formula, space group, system, measured, method, remark, result
(110) TiTaC2 surface, P4/mmm, 6.6 Å film, -, PET-OMat-S (machine-learned potential), -, surface energy 1.46 J/m^2
MgCd3S4, P21/m, "(010) surface, 7.6 Å film", -, r²SCAN, -, calculated band gap 0.95 eV
B6N3As2P, P31m, "(10-10) surface, 4.5 Å film", -, GGA-PBE, -, nearest-neighbor distance averaged over all atoms 1.618 Å; separation of the film's two opposite outermost atomic planes 3.782 Å; minimum distance between any two atoms 1.436 Å
monoclinic HfO2, P21/c, "neutral O vacancy (4-fold site), 24-atom cell", "undoped HfO2 (monoclinic, P21/c): band gap = 5.8 eV", HSE06@PBE, -, calculated maximum bandgap in the neighbourhood of the Fermi energy 3.060 eV; calculated energy separation between the highest filled and lowest empty states 2.316 eV
WMoS2Se2, P-6m2, "Te substituting for Se, 1 in 8", -, r²SCAN+D3(BJ), -, cell parameter a 3.246 Å; c-axis length 12.80 Å; average distance from the dopant site to its 3 nearest neighbors 2.693 Å; relative variation of the volume per atom 1.686 %
SnSSe, P-3m1, -, -, LDA, -, V/N 23.2 Å3/atom
orthorhombic LaScO3, Pnma, "(001) surface, 8.5 Å film", -, GGA-PBEsol, -, nearest-neighbor distance averaged over all atoms 2.111 Å; separation of the film's two opposite outermost atomic planes 7.299 Å; minimum distance between any two atoms 1.977 Å
(110) LiAgCl2 surface, P4/mmm, 5.3 Å film, -, GGA-PBE, doubtful: it includes the strain energy of another functional's geometry, surface energy 0.03 J/m^2
brookite TiO2, Pbca, "(010) surface, 13.9 Å film", "TiO2 (brookite, Pbca): mean surface energy = 1 J/m² (calorimetry)", CHGNet 0.3.0 (machine-learned potential), -, surface energy 0.73 J/m^2
Ge2As2Te5, P-3m1, "B(Ge), 1 in 8", -, HSE06, "doubtful: the step to a band edge, which was taken from another method's bands, may not hold here", calculated energy separation between the highest filled and lowest empty states 0.000 eV
AlTaO4, Pbcn, "(010) surface, 5.7 Å film", -, MACE-MPA-0+D3(BJ) (machine-learned potential), -, surface energy 1.04 J/m^2
La4MgZn3, Im-3m, -, -, GGA-PBE, -, DOS within ~0.4 eV of E_F 1.006 states/eV per atom; modulus of rigidity (Hill average) 23.36 GPa; Young's modulus E in the Hill approximation 59.20 GPa; highest Gamma-point phonon wavenumber of the calculated cell 219.3 1/cm; enthalpy of mixing ΔH_mix from the Pm-3m end members LaZn and LaMg 21.14 meV per atom; Hill-averaged Poisson ratio 0.267
(110) zincblende SiC surface, -, "6.1 Å film, hydrogen-capped", "bulk SiC (3C, F-43m): band gap = 2.2 eV (298 K)", PBE+D3(BJ), -, calculated band gap 2.44 eV
HfTiZr2O8, P-42m, -, -, GGA-PBE, doubtful, electron band mass 2.22 m0
(11-20) delafossite CuGaO2 surface, -, 8.9 Å film, -, optB88-vdW, -, electron affinity χ 4.35 eV
Si2CGe, P3m1, "C(Si)^{0} (3-fold site), 36-atom cell", -, GGA-PBEsol, -, DOS within ~0.4 eV of E_F 0.268 states/eV per atom
Ge3Si5, C2/c, "V(Ge)^{0} (next to 1 Ge and 3 Si), 32-atom cell", -, GGA-PBEsol, -, calculated energy separation between the highest filled and lowest empty states 0.000 eV
rocksalt ZrN, Fm-3m, "V(N)^{0}, 32-atom cell, N-rich", -, GGA-PBE, -, defect formation energy 3.15 eV
Ca2CuAl7, Cmm2, -, -, r²SCAN, -, DOS within ~0.4 eV of E_F 0.235 states/eV per atom
SnGe5Si2, P3m1, "V(Ge)^{0} (next to 3 Si and 1 Sn), 32-atom cell", -, r²SCAN, -, mean outward relaxation of the nearest neighbours around the defect -0.557 Å; largest host-atom relaxation distance 2.389 Å
Ti4BNS2, P-3m1, "V(Ti)^{0} (6-fold site), 32-atom cell", -, GGA-PBEsol, -, DOS within ~0.4 eV of E_F 0.421 states/eV per atom
Mo3Te5Se, -, 2D sheet, -, PET-OMat-S (machine-learned potential), doubtful: the cell and its end members may not have kept one structure, mixing enthalpy ΔH_mix with respect to MoTe2 and MoSe2 in the same 2D structure 6.961 meV per atom
In4PN3, P-43m, -, -, GGA-PBEsol, -, D_calc 6.245 g/cm3; nearest-neighbor distance averaged over all atoms 2.233 Å; cell parameter a 5.211 Å; avg. distance from P to its 4 NNs 2.430 Å; avg. distance from N to its 4 NNs 2.205 Å
TiTaC, P3m1, -, -, GGA-PBEsol, -, formation enthalpy -0.65 eV/atom